Simulation summary

Task: estimate the r2SCAN+U+rVV10 result for (NH4)2TiF5 in Pnma.
Answer: VBM offset between the two spin channels 4.52 eV and CBM offset between the two spin channels 0.65 eV

Q: What does r2SCAN+rVV10 give for C10H6CuN4O4 in P21/c, monoclinic?
A: The copper electric field gradient (V_zz) is -6.66 ×10²¹ V/m², the EFG asymmetry parameter η at the Cu site is 0.60, the magnitude of e²qQ/h at the Cu site is 35.4 MHz and the position of the highest-frequency peak in the copper NQR spectrum is 18.8 MHz.